DFT results

SnAu₂Sc₂ in P4/mbm
functional: r2SCAN, for the best-conducting or the mean polarisation
remark: above a zero of ε1 at 4.73 eV that is too damped to count
lowest plasmon energy (best-conducting or mean polarization): 12.54 eV

Cu₂Pd₅La₅ in C2/m
functional: r2SCAN, for the best-conducting or the mean polarisation
remark: above a zero of ε1 at 2.24 eV that is too damped to count
lowest plasmon energy (best-conducting or mean polarization): 10.52 eV

HoNiCu4 in Cmmm
functional: r2SCAN, for the best-conducting or the mean polarisation
remark: above a zero of ε1 at 7.92 eV that is too damped to count
lowest plasmon energy (best-conducting or mean polarization): 12.95 eV

Zn₂PtTi in F4̄3m
functional: r2SCAN, for the best-conducting or the mean polarisation
remark: above a zero of ε1 at 0.39 eV that is too damped to count
lowest plasmon energy (best-conducting or mean polarization): 14.43 eV